1. rock-salt strontium monotelluride: diffusion Monte Carlo on cohesion (with LDA's fixed nodes) cohesive energy by diffusion Monte Carlo 4.07 eV per atom [experimental value: cohesive energy 660 kJ/mol, or 3.42 eV per atom (heats of formation)]